Computed values

We ran MACE-MPA-0 (machine-learned potential) on Ga<sub>Ge</sub> (4-fold site) in orthorhombic GeS [Amm2, orthorhombic] (1-in-12 replacement) (remark: doubtful: it includes the strain energy of another functional's geometry) and found that its substitution energy is 0.0 eV.
When Si3Ge2Sn [Cm] is calculated with DFT-HSE06, the theoretical largest energy gap near the Fermi level is 0.727 eV and the theoretical E<sub>gap</sub> (HOMO-LUMO) is 0.727 eV.